When orthorhombic SrH<sub>2</sub>(001) on a cubic ZnS(111)B substrate, lattice match 4 is calculated with r²SCAN+rVV10, the W<sub>sep</sub> is 1.72 J/m², the closest atomic contact across the interface is 1.63 Å and the interface dipole potential is -1.90 eV.
We ran r²SCAN+rVV10 on Au(001) bonded to LiTaO<sub>3</sub>(11−20) and found that its interfacial separation is 2.01 Å.